We ran r2SCAN meta-GGA on Cu2NiIn [P3m1] and found that its volume is 14.2 Å³ per atom.